{"compound": "Na3Sc2TiSe6", "space_group": "P-3m1", "system": "double counting: fixed, bands: pbesol, kelvin: 600", "method": "PBEsol+DMFT at 600 K with a fixed double counting, paramagnetic", "DMFT gap in the paramagnetic phase [eV]": 0.0, "DMFT quasiparticle mass enhancement m*/mb": 1.99, "DMFT Sommerfeld coefficient Cel/T per formula unit [mJ/(mol K²)]": 27.2, "largest long-lived local moment along one axis in paramagnetic DMFT [μ_B]": 0.75, "max. local √⟨m_z²⟩ (DMFT) [μ_B]": 1.58}
{"compound": "Pd2PtCuHg2", "space_group": "P3m1", "system": "(0001) surface", "method": "r2SCAN", "surface energy per unit area [J m⁻²]": 0.98}
{"compound": "GeMnO4", "space_group": "P42/m, no. 84", "method": "HSE06", "calculated Eg (direct) [eV]": 2.31}
{"compound": "BiIrO3", "space_group": "P6322, no. 182", "method": "r²SCAN+rVV10", "heat of formation [eV atom⁻¹]": -0.86}
{"compound": "CaMgMnP2", "space_group": "P3m1, no. 156", "method": "r2SCAN", "shear modulus [GPa]": 45, "modulus of elasticity [GPa]": 110}
{"compound": "Mg2Al2Se5", "space_group": "P-3m1", "system": "(0001) surface", "method": "r²SCAN+rVV10", "ionization potential [eV]": 5.18}
{"compound": "Be2MgP2", "space_group": "P-3m1, no. 164", "method": "r2SCAN", "total magnetic moment per atom [μB per atom]": 0.00}
{"compound": "Fe4MnNb2Zr", "space_group": "R3m, no. 160", "method": "r2SCAN", "remark": "the magnetic order is undecided", "total magnetic moment per atom [μB per atom]": 1.21}
{"compound": "GaHfN4Ta", "space_group": "P41, no. 76", "method": "r2SCAN", "volumetric mass density [g/cc]": 9.53, "atomization energy per atom [eV atom⁻¹]": 6.38}
{"compound": "Ba2NiThO6", "space_group": "P63/mmc", "method": "r2SCAN", "bulk modulus B0 [GPa]": 124}
{"compound": "Fe6Pd", "space_group": "I4/mmm, no. 139", "method": "r2SCAN", "heat of formation [eV atom⁻¹]": -0.04}
{"compound": "N2STi2", "space_group": "P-3m1, no. 164", "method": "r2SCAN", "bulk modulus B0 [GPa]": 181}
{"compound": "Ga(CO3)F", "space_group": "P2/c", "method": "r²SCAN+rVV10", "volumetric mass density [g/cc]": 4.24, "formation energy ΔEcp relative to the most competing phases [meV per atom]": -12, "atomization energy per atom [eV atom⁻¹]": 5.32}
{"compound": "SrMn2PtTe6", "space_group": "P1", "method": "r2SCAN", "volumetric mass density [g/cc]": 6.10, "formation energy ΔEcp relative to the most competing phases [meV per atom]": 57, "atomization energy per atom [eV atom⁻¹]": 3.48, "D(EF) [per eV per atom]": 0.16}
{"compound": "BiIr5", "space_group": "P21/m, no. 11", "method": "r2SCAN", "volumetric mass density [g/cc]": 18.77, "formation energy ΔEcp relative to the most competing phases [meV per atom]": 48, "atomization energy per atom [eV atom⁻¹]": 6.28, "D(EF) [per eV per atom]": 0.79}
{"compound": "MoZn3", "space_group": "Pm-3m, no. 221", "method": "r2SCAN", "volumetric mass density [g/cc]": 8.66, "formation energy ΔEcp relative to the most competing phases [meV per atom]": -42, "atomization energy per atom [eV atom⁻¹]": 2.59, "D(EF) [per eV per atom]": 0.21}